DFT results

| Crystal | Space group | Case | Theory | Remark | Result |
|---|---|---|---|---|---|
| Sr2LaSbO6 | P21/c | electrons | r²SCAN + SOC | - | S at carrier concentration 1e+18 cm⁻³ and T = 300 K -458 μV K⁻¹; S at carrier concentration 1e+19 cm⁻³ and T = 300 K -266 μV K⁻¹; S at carrier concentration 1e+20 cm⁻³ and T = 300 K -122 μV K⁻¹; S at carrier concentration 1e+21 cm⁻³ and T = 300 K -54 μV K⁻¹ |
| monoclinic Ba3In2(PO4)4 | No. 14 | conduction electrons | r²SCAN + SOC | - | S at carrier concentration 1e+18 cm⁻³ and T = 300 K -409 μV K⁻¹; S at carrier concentration 1e+19 cm⁻³ and T = 300 K -217 μV K⁻¹; S at carrier concentration 1e+20 cm⁻³ and T = 300 K -70 μV K⁻¹ |
| hexagonal tin tantalum sulfide SnTa3S6 | No. 193 | conduction electrons | r²SCAN + SOC | The undoped crystal's own electrons and holes change the coefficient by 10 μV/K or more up to 10²¹ per cm³ at 300 K, up to 10²¹ at 600 K and up to 10²¹ at 900 K, and the second set's often at heavier doping and lower temperature too. Those values, of which some even have their sign reversed, hang on the overlap, and on giving electrons and holes the same relaxation time. r2SCAN can close a real gap. HSE06 gives these bands no gap | S at carrier concentration 1e+18 cm⁻³ and T = 300 K 12 μV K⁻¹; S at carrier concentration 1e+19 cm⁻³ and T = 300 K 12 μV K⁻¹; S at carrier concentration 1e+20 cm⁻³ and T = 300 K 12 μV K⁻¹; S at carrier concentration 1e+21 cm⁻³ and T = 300 K 15 μV K⁻¹ |
| cubic cesium tin iodide Cs2SnI6 | No. 225 | valence-band holes | r²SCAN + SOC | The undoped crystal's own electrons and holes change the coefficient by 10 μV/K or more up to 10¹⁸ per cm³ at 300 K, up to 10¹⁹ at 600 K and up to 10²⁰ at 900 K, and the second set's often at heavier doping and lower temperature too. Those values, of which some even have their sign reversed, hang on the gap, and on giving electrons and holes the same relaxation time. r2SCAN usually makes a gap too narrow. HSE06 gives these bands a gap of 0.64 eV | S at carrier concentration 1e+18 cm⁻³ and T = 300 K 388 μV K⁻¹; S at carrier concentration 1e+19 cm⁻³ and T = 300 K 338 μV K⁻¹; S at carrier concentration 1e+20 cm⁻³ and T = 300 K 162 μV K⁻¹; S at carrier concentration 1e+21 cm⁻³ and T = 300 K 66 μV K⁻¹ |
| cubic scandium gallium fluoride ScGaF6 | No. 225 | valence-band holes | HSE06 + SOC | - | S at carrier concentration 1e+18 cm⁻³ and T = 300 K 813 μV K⁻¹; S at carrier concentration 1e+19 cm⁻³ and T = 300 K 615 μV K⁻¹; S at carrier concentration 1e+20 cm⁻³ and T = 300 K 416 μV K⁻¹; S at carrier concentration 1e+21 cm⁻³ and T = 300 K 219 μV K⁻¹ |
| orthorhombic calcium tin fluoride Ca3SnF2 | No. 63 | conduction electrons | r²SCAN + SOC | The undoped crystal's own electrons and holes change the coefficient by 10 μV/K or more up to 10¹⁸ per cm³ at 900 K, and the second set's often at heavier doping and lower temperature too. Those values hang on the gap, and on giving electrons and holes the same relaxation time. r2SCAN usually makes a gap too narrow. HSE06 gives these bands a gap of 1.39 eV | S at carrier concentration 1e+18 cm⁻³ and T = 300 K -563 μV K⁻¹; S at carrier concentration 1e+19 cm⁻³ and T = 300 K -367 μV K⁻¹; S at carrier concentration 1e+20 cm⁻³ and T = 300 K -182 μV K⁻¹; S at carrier concentration 1e+21 cm⁻³ and T = 300 K -73 μV K⁻¹ |
| tetragonal magnesium mercury telluride MgHgTe2 | No. 122 | conduction electrons | HSE06 + SOC | - | S at carrier concentration 1e+18 cm⁻³ and T = 300 K -230 μV K⁻¹; S at carrier concentration 1e+19 cm⁻³ and T = 300 K -81 μV K⁻¹; S at carrier concentration 1e+20 cm⁻³ and T = 300 K -22 μV K⁻¹ |
| Ba2Si | Pnma | electrons | r²SCAN + SOC | The undoped crystal's own electrons and holes change the coefficient by 10 μV/K or more up to 10¹⁸ per cm³ at 300 K, up to 10¹⁹ at 600 K and up to 10²⁰ at 900 K, and the second set's often at heavier doping and lower temperature too. Those values hang on the gap, and on giving electrons and holes the same relaxation time. r2SCAN usually makes a gap too narrow. HSE06 gives these bands a gap of 0.32 eV | S at carrier concentration 1e+18 cm⁻³ and T = 300 K -268 μV K⁻¹; S at carrier concentration 1e+19 cm⁻³ and T = 300 K -164 μV K⁻¹; S at carrier concentration 1e+20 cm⁻³ and T = 300 K -58 μV K⁻¹ |
| Li2Si | R-3m | electrons | HSE06 + SOC | - | S at carrier concentration 1e+18 cm⁻³ and T = 300 K -3 μV K⁻¹; S at carrier concentration 1e+19 cm⁻³ and T = 300 K -2 μV K⁻¹; S at carrier concentration 1e+20 cm⁻³ and T = 300 K -2 μV K⁻¹; S at carrier concentration 1e+21 cm⁻³ and T = 300 K -2 μV K⁻¹ |
| rhombohedral SrC2O2N2 | No. 161 | valence-band holes | HSE06 + SOC | - | S at carrier concentration 1e+18 cm⁻³ and T = 300 K 781 μV K⁻¹; S at carrier concentration 1e+19 cm⁻³ and T = 300 K 583 μV K⁻¹; S at carrier concentration 1e+20 cm⁻³ and T = 300 K 384 μV K⁻¹; S at carrier concentration 1e+21 cm⁻³ and T = 300 K 176 μV K⁻¹ |
| low-temperature Li3AsO4 | - | valence-band holes | r²SCAN + SOC | - | S at carrier concentration 1e+18 cm⁻³ and T = 300 K 696 μV K⁻¹; S at carrier concentration 1e+19 cm⁻³ and T = 300 K 499 μV K⁻¹; S at carrier concentration 1e+20 cm⁻³ and T = 300 K 308 μV K⁻¹; S at carrier concentration 1e+21 cm⁻³ and T = 300 K 153 μV K⁻¹ |
| tetragonal hafnium platinum indium antimonide Hf2Pt2InSb | No. 122 | conduction electrons | r²SCAN + SOC | The undoped crystal's own electrons and holes change the coefficient by 10 μV/K or more up to 10¹⁸ per cm³ at 900 K, and the second set's often at heavier doping and lower temperature too. Those values hang on the gap, and on giving electrons and holes the same relaxation time. HSE06 gives these bands a gap of 1.10 eV | S at carrier concentration 1e+18 cm⁻³ and T = 300 K -587 μV K⁻¹; S at carrier concentration 1e+19 cm⁻³ and T = 300 K -390 μV K⁻¹; S at carrier concentration 1e+20 cm⁻³ and T = 300 K -200 μV K⁻¹; S at carrier concentration 1e+21 cm⁻³ and T = 300 K -52 μV K⁻¹ |
| KErO2 | R-3m | holes | HSE06 | - | S at carrier concentration 1e+18 cm⁻³ and T = 300 K 685 μV K⁻¹; S at carrier concentration 1e+19 cm⁻³ and T = 300 K 488 μV K⁻¹; S at carrier concentration 1e+20 cm⁻³ and T = 300 K 298 μV K⁻¹; S at carrier concentration 1e+21 cm⁻³ and T = 300 K 153 μV K⁻¹ |
| orthorhombic mercury cadmium telluride HgCd2Te3 | No. 36 | valence-band holes | r²SCAN + SOC | The undoped crystal's own electrons and holes change the coefficient by 10 μV/K or more up to 10¹⁸ per cm³ at 600 K and up to 10¹⁹ at 900 K, and the second set's often at heavier doping and lower temperature too. Those values, of which some even have their sign reversed, hang on the gap, and on giving electrons and holes the same relaxation time. r2SCAN usually makes a gap too narrow. HSE06 gives these bands a gap of 0.76 eV | S at carrier concentration 1e+18 cm⁻³ and T = 300 K 428 μV K⁻¹; S at carrier concentration 1e+19 cm⁻³ and T = 300 K 248 μV K⁻¹; S at carrier concentration 1e+20 cm⁻³ and T = 300 K 108 μV K⁻¹; S at carrier concentration 1e+21 cm⁻³ and T = 300 K 28 μV K⁻¹ |
| monoclinic Bi4Te5S | No. 8 | valence-band holes | HSE06 + SOC | - | S at carrier concentration 1e+18 cm⁻³ and T = 300 K 37 μV K⁻¹; S at carrier concentration 1e+19 cm⁻³ and T = 300 K 232 μV K⁻¹; S at carrier concentration 1e+20 cm⁻³ and T = 300 K 122 μV K⁻¹; S at carrier concentration 1e+21 cm⁻³ and T = 300 K 23 μV K⁻¹ |
| SrTi(PO4)2 | C2/c | holes | r²SCAN + SOC | - | S at carrier concentration 1e+18 cm⁻³ and T = 300 K 758 μV K⁻¹; S at carrier concentration 1e+19 cm⁻³ and T = 300 K 560 μV K⁻¹; S at carrier concentration 1e+20 cm⁻³ and T = 300 K 362 μV K⁻¹; S at carrier concentration 1e+21 cm⁻³ and T = 300 K 169 μV K⁻¹ |